Calculated properties

Formula	Space group	Case	Functional	Remark	Result
Si	Fd-3m	cleavage through a sheet of As on Si sites in the (111) plane, 3.9 As per nm² or 1 per 2 primitive cells of the plane, neutral cell, cut between atomic planes 2.36 Å apart, with As on the relaxed surface after cleaving	r²SCAN	may depend on the slab's thickness; may be a surface state	ionisation potential of the surface with As (vacuum level minus highest occupied level) 5.16 eV
MgO(111) slab	No. 225	17.0 Å slab, with a stepped cut in a cell of 5.93 × 5.93 Å at 60°	r²SCAN	may depend on the slab's thickness; may be a surface state	smaller of the 2 distinct ionization energies 3.84 eV; ionization potential, higher of its 2 distinct values 6.46 eV